{"formula": "O-decorated hcp Ru (8 -9 1 5)/(4 -3 -1 -15) 86° asymmetric GB", "case": "lowest arrangement found, 7.72 solute atoms per nm²", "xc": "r2SCAN", "remark": "not checked against measurements; the solute changed the boundary's structure; a lower structure may exist", "average E_seg per solute atom with respect to the preferred site in bulk Ru, negative if bound [eV]": -2.72}